decomposition of adsorbed HCOOH to adsorbed HCO and adsorbed OH on the Cu(111) surface; RPBE//rev-vdW-DF2; energy of the transition state relative to the gas-phase reactant 1.80 eV
first intermediate in the aqueous cleavage of the Sn-O bond of Sn(OH)3-OSn(OH)3 (a cluster model of SnO2) by HO2⁻ (keeping its O-O bond), 3 further explicit waters, etchant at 1 mol/L, a path on which the metal first binds the new group; at this point: with the bond whole and a new group other than water on the metal; ωB97M-V/SMD//B3LYP-D4; Sn-O Wiberg bond order (bond to the leaving group) 0.40; intrinsic atomic orbital charge on the central Sn 1.93 e; intrinsic atomic orbital charge on the leaving O -0.87 e
Si(100)-(2×1), with one H on each dimer atom, etch step (*Si)2(*SiH)SiH + HF(g) + HF(g) → (*Si)2(*SiH)SiF + HF(g) + H2(g) (HF replacing H, with a second HF as the proton's relay), 1.18 nm² cell; transition-state theory on rev-vdW-DF2//r2SCAN+rVV10 (remark: r2SCAN+rVV10 missed its lab check on barriers); log10 of the rate constant of crossing the barrier in s⁻¹ (from the adsorbed state, 25 °C) -4.0; log10 of the rate constant of crossing the barrier in s⁻¹ (from the adsorbed state, 250 °C) 2.6; log10 of the rate constant of crossing the barrier in s⁻¹ (from the adsorbed state, 600 °C) 6.1
methyl-terminated amorphous SiO$_2$ with residual OH (2.8 Si-CH$_3$ and 1.4 OH per nm²), a model of SiOCH, reaction O-H* + SiMe2(C2H4CF3)(NMe2) → O-SiMe2(C2H4CF3)* + HNMe2 (SiMe2(C2H4CF3)(NMe2) = (dimethylamino)dimethyl(3,3,3-trifluoropropyl)silane), 1.45 nm² slab cell, gas phase at 10 Pa; transition-state theory on HSE06-D3(BJ)//r2SCAN+rVV10 (remark: not checked against measurements; one patch of a glass that a learned potential made; the slab may have a lower form); Arrhenius activation energy of desorption of the gaseous product (250 °C) 0.26 eV; log10 of the rate constant of desorption of the gaseous product in s⁻¹ (250 °C) 12.8
the reaction H2* → 2 H* on Al-terminated Al3Ta(110); RPBE//rev-vdW-DF2; activation barrier from the adsorbed reactant 1.08 eV; energy of the transition state relative to the gas-phase reactant 1.09 eV
4H-SiC in P63mc, Pt on C's site, 4H polytype, quasi-cubic (k) C site, neutral, 1e20 defects/cm³, averaged over directions; HSE06 (partly with r2SCAN force constants) + T-matrix and Boltzmann transport (remark: the same calculation in r2SCAN missed its lab check; from a small supercell, whose images affect the defect strongly); lattice thermal conductivity at 300 K (free paths limited by boundaries to 20 nm) 24.0 W/(m K); lattice thermal conductivity at 300 K (free paths limited by boundaries to 100 nm) 47.1 W/(m K); lattice thermal conductivity at 300 K (free paths limited by boundaries to 1000 nm) 68.4 W/(m K)
amorphous InGaZnO$_4$, Zn atom (bonded to 4 O; 3.48 Å from the defect) at an O vacancy holding one H (charge +1; as H on metal; the missing O was bonded to 3 In; nearest metals In at 2.0 Å, In at 2.1 Å, In at 2.3 Å, Zn at 3.1 Å and In at 3.1 Å); LAK on r2SCAN geometries (remark: such values missed their lab check; a learned potential made the glass); quadrupole coupling C_Q of ⁶⁷Zn 23.4 MHz
a-InGaO (In:Ga = 1:5), Ga atom (neighbours O at 1.86, 1.89 and 1.89 Å; nearest metal Ga at 2.80 Å; 1.6 Å from the defect) with the most spin in its sphere at an O vacancy (charge +1; the missing O was bonded to 3 Ga; nearest metals Ga at 1.6 Å, Ga at 1.8 Å, Ga at 2.1 Å, Ga at 3.2 Å and Ga at 3.9 Å); r²SCAN (remark: not checked against measurements; a learned potential made the glass; this method's Ga and In couplings were 30 to 70% too small in two measured radicals; the isotropic part lacks core polarization; this form is never the stable one in HSE06); isotropic ⁶⁹Ga hyperfine coupling 1555 MHz; principal ⁶⁹Ga hyperfine value (smallest in size) 1487 MHz; principal ⁶⁹Ga hyperfine value (middle in size) 1493 MHz; principal ⁶⁹Ga hyperfine value (largest in size) 1684 MHz
the (210) twin boundary in monoclinic ZrO2; r²SCAN (remark: from thin grains and few k-points, so it can be tenths of an eV off; the two grains' band edges are offset, which narrows the gap); highest occupied level relative to the bulk valence band maximum -0.03 eV; lowest empty level relative to the bulk conduction band minimum -0.01 eV
homogeneous gas reaction in which WF$_6$ and Si$_2$H$_6$ swap ligands to yield WHF$_5$ and SiH$_3$SiH$_2$F; transition-state theory with Eckart tunneling on ωB97M-V//ωB97X-D3(BJ) (remark: not checked against measurements); log10 of the rate constant in cm³ molecule⁻¹ s⁻¹ (100 °C, high-pressure limit) -29.8; log10 of the rate constant in cm³ molecule⁻¹ s⁻¹ (200 °C, high-pressure limit) -26.5; log10 of the rate constant in cm³ molecule⁻¹ s⁻¹ (300 °C, high-pressure limit) -24.3; log10 of the rate constant in cm³ molecule⁻¹ s⁻¹ (400 °C, high-pressure limit) -22.7
pristine bixbyite Sc$_2$O$_3$(111) surface, reaction Sc* + Hacac(g) → Sc(acac)* + H* (on O) at a top Sc atom (originally bonded to 5 O), 1.67 nm² surface cell; ωB97M-V//r2SCAN+rVV10 (remark: not checked against measurements; a state may be metastable); reaction energy of the ligand's uptake -2.50 eV
Os in P63/mmc, interstitial O at the I2 stacking fault on (0001); RPBE on r2SCAN geometries (remark: not checked against measurements); segregation energy (on the lowest site in the fault, negative if bound) -1.534 eV
beta-Si3N4 in P63/m, P on Si's site, charge -2, spin 1/2, about C1 symmetry, nucleus: Si with 4 N at 1.72 to 1.74 Å, 5.18 Å from the atom with the most spin; PBEsol on HSE06 geometries (remark: this charge is never the stable one); net spin on the atom (in its Voronoi cell) 0.002 electrons
Al(CH$_3$CH(CH$_3$)O)Cl* → AlCl* + CH$_3$CH(CH$_3$)O* on the Al-terminated γ-TiAl(110) surface; harmonic transition-state theory on optB88-vdW//rev-vdW-DF2 (remark: the same calculation in rev-vdW-DF2 missed its lab check on barriers); log10 of the forward rate constant in s⁻¹ (200 °C) 5.9; log10 of the forward rate constant in s⁻¹ (300 °C) 7.0; log10 of the forward rate constant in s⁻¹ (400 °C) 7.8; log10 of the backward rate constant in s⁻¹ (300 °C, per site at unit coverages) 9.9
isolated neutral Ge–W atom pair, lowest electronic state found, head-on collision, vs. center-of-mass energy; scalar-relativistic r2SCAN (remark: not checked against measurements); distance of closest approach (at 300 eV) 0.890 Å; distance of closest approach (at 1000 eV) 0.664 Å; distance of closest approach (at 3000 eV) 0.4896 Å
AlB2-type scandium diboride, relaxed using the r2SCAN functional; r2SCAN + Boltzmann transport with a constant relaxation time (remark: this method missed its lab check on Hall coefficients for a constant mean free path; a component's sign depends on the scattering that is assumed); ordinary weak-field Hall coefficient at 295 K (negative if electron-like) (field along a) 1.04 ×10⁻¹⁰ m³/C; ordinary weak-field Hall coefficient at 295 K (negative if electron-like) (field along c) 0.507 ×10⁻¹⁰ m³/C; ordinary weak-field Hall coefficient at 295 K (negative if electron-like) (averaged over directions) 0.860 ×10⁻¹⁰ m³/C
monoclinic GaAl$_7$N$_8$ in Cm, O interstitial (O$_{i}$), ordered alloy; r²SCAN; distance from the O atom to its nearest neighbour, N (charge +1) 1.38 Å; distance from the O atom to its nearest neighbour, Al (charge -2) 1.78 Å
NiAl in Pm-3m, free-standing 4.05 nm thick (110) film, 20 atomic layers, 300 K, current along [001]; RPBE on rescaled r2SCAN geometries (remark: not checked against measurements); ballistic conductance per width (Fermi level shifted by -0.2 eV) 49.6 G₀/nm; ballistic conductance per width (Fermi level shifted by -0.1 eV) 48.7 G₀/nm; ballistic conductance per width (Fermi level shifted by +0.1 eV) 46.5 G₀/nm; ballistic conductance per width (Fermi level shifted by +0.2 eV) 45.4 G₀/nm
reaction RuCl* + H* → Ru* + HCl* on Ru/Si-terminated CsCl-type RuSi(110); harmonic transition-state theory on RPBE//rev-vdW-DF2; log10 of the forward rate constant in s⁻¹ (200 °C, per site at unit coverages) -2.9; log10 of the forward rate constant in s⁻¹ (300 °C, per site at unit coverages) 0.1; log10 of the forward rate constant in s⁻¹ (400 °C, per site at unit coverages) 2.3; log10 of the backward rate constant in s⁻¹ (300 °C, per site at unit coverages) 13.1
the aqueous reaction HF + Si(OH)3(NHSiF3) → SiF4 + Si(OH)3(NH2), undissociated molecules at 1 mol/L in pure water, no explicit solvent; r2SCAN-D4/SMD//B3LYP-D4 (remark: checked against only a few measurements; the continuum hydrates HF too weakly); Gibbs energy of reaction at 25 °C -48.9 kJ/mol
bond-breaking step that turns adsorbed TiH(NH) into adsorbed Ti(NH) plus hydrogen adatom on N/Ti-terminated TiN(100); optB88-vdW//rev-vdW-DF2 (remark: the same calculation in rev-vdW-DF2 missed its lab check); activation barrier from the adsorbed reactant 1.52 eV
Ge(100)-2×1 with the dangling bond of every dimer atom saturated by one H, etch step (*Ge)2(*GeH)GeH + HF(g) → (*Ge)2(*GeH)GeF + H2(g) (HF replacing H), 1.28 nm² surface cell; r2SCAN+rVV10 (remark: its k-points omit Γ, so the gap may be too wide); lowest unoccupied level of the slab (after the step, with any gaseous product gone, relative to vacuum) -3.83 eV
clean ($\bar{1}$11) facet of m-HfO$_2$, etch step Cl2(g) → Cl (on 1 Hf and 1 O) + Cl (on 1 Hf) (Cl2 breaking its Cl-Cl bond), 1.31 nm² surface cell; ωB97M-V//r2SCAN+rVV10 (remark: not checked against measurements); adsorption energy before reaction (negative if bound) -0.50 eV; reaction energy (from the separated reactants to the product) -0.89 eV
bare Mo(110), C atom (bonded to 3 H and C) of intact adsorbed acetylacetone (enol), coverage 0.89 per nm²; r2SCAN ΔSCF on r2SCAN+rVV10 geometries (remark: not checked against measurements); core-level C 1s binding-energy shift (relative to C bonded to 3 H and C in gaseous Hacac, 1.50 Å from its heavy neighbour, after adding the adsorbate-free surface's work function) -1.22 eV; initial-state part of the C 1s shift (relative to C bonded to 3 H and C in gaseous Hacac, 1.50 Å from its heavy neighbour, after adding the adsorbate-free surface's work function) 1.59 eV; final-state (screening) part of the C 1s shift (relative to C bonded to 3 H and C in gaseous Hacac, 1.50 Å from its heavy neighbour, after adding the adsorbate-free surface's work function) -2.81 eV
an isolated pair of neutral Al and Ba atoms, lowest electronic state found, spin-unrestricted; scalar-relativistic r2SCAN; net number of unpaired spins (1.2 Å apart) 3; net number of unpaired spins (1.3 Å apart) 1; net number of unpaired spins (1.4 Å apart) 1; net number of unpaired spins (1.5 Å apart) 1; net number of unpaired spins (1.6 Å apart) 1; net number of unpaired spins (1.8 Å apart) 1
MoCl$_5$_ads + H_ads → MoCl$_4$_ads + HCl_ads on the Si termination of hexagonal MoSi$_2$(10$\bar{1}$1); r2SCAN+rVV10//rev-vdW-DF2 (remark: this method puts whole depositions too far uphill; the surface itself rearranges); reaction energy (each species adsorbed separately) 1.25 eV
gas-phase electron-impact dissociative ionization e + ZnCl$_2$(AsH$_3$) → ZnCl$_2$⁺ + AsH$_3$ + 2e; B2GP-PLYP-D3(BJ)//ωB97X-D3(BJ) (remark: not checked against measurements); thermochemical threshold energy at 0 K 12.05 eV
hexagonal Ru (ruthenium) in P6$_3$/mmc, Ge substituting for Ru at the (10$\bar{1}$2) coherent twin boundary; r²SCAN; Bader charge of Ge (on the tighter site in the fault plane) 0.21 e; distance from Ge to its nearest atom (on the tighter site in the fault plane) 2.53 Å; Bader charge of Ge (far from the fault) 0.18 e; distance from Ge to its nearest atom (far from the fault) 2.66 Å; relaxation volume (far from the fault) 0.9 Å³
the gas-phase ion-pair formation e⁻ + CHFI2 → CHFI⁺ + I⁻ + e⁻; CCSD(T)//ωB97X-D3(BJ) (remark: not checked against measurements); thermochemical threshold energy at 0 K 7.18 eV
dissociative ionization of gaseous GeO(OH)$_2$ into Ge(OH)$_2$ + O⁺ + 2 e⁻ by electron impact; r2SCAN-D4//ωB97X-D3(BJ) (remark: not checked against measurements); thermochemical threshold energy at 0 K 17.28 eV
tetragonal Ti$_2$N (dititanium nitride) in P4$_2$/mnm, substitutional Li impurity at the Ti site (LiTi); r²SCAN (remark: not checked against measurements); solution energy (against bulk Li and bulk Ti) 2.03 eV
substitutional Sn on an Ga site with added H near the amorphous Al$_2$O$_3$/amorphous InGa$_3$Zn$_2$O$_8$ interface, a-InGa$_3$Zn$_2$O$_8$ side of interface 1, d = 6.3 Å; HISS (remark: one site in one model; not checked against measurements); binding energy (positive if bound) relative to a free H atom (charge +1 before and after) 1.22 eV